{"formula": "Bi2InTe4", "sg": "No. 166", "case": "R-3m order with 20% unlike pairs", "xc": "PET-OMat-S (machine-learned potential)", "remark": "doubtful: it includes the strain energy of another functional's geometry", "energy relative to the R-3m order with 40% unlike pairs [meV/atom]": 29.31}
{"formula": "ordered PbS0.5Se0.25Te0.25", "sg": "No. 166", "case": "R-3m order with 20% unlike pairs", "xc": "PBEsol", "energy relative to the R-3m order with 40% unlike pairs [meV/atom]": 0.321}
{"formula": "ordered Ca2AsCl0.5I0.5", "sg": "No. 160", "case": "R3m order with 10% unlike pairs", "xc": "LDA", "remark": "doubtful: it includes the strain energy of another functional's geometry", "energy relative to the R-3m order with 40% unlike pairs [meV/atom]": 261.4}
{"formula": "GeBi2Te4", "sg": "No. 160", "case": "R3m order with 30% unlike pairs", "xc": "HSE06", "remark": "doubtful: it includes the strain energy of another functional's geometry", "energy relative to the R-3m order with 40% unlike pairs [meV/atom]": 8.707}
{"formula": "GeAs2Te4", "sg": "No. 160", "case": "R3m order with 20% unlike pairs", "xc": "vdW-DF2", "remark": "doubtful: it includes the strain energy of another functional's geometry", "energy relative to the R-3m order with 40% unlike pairs [meV/atom]": -15.53}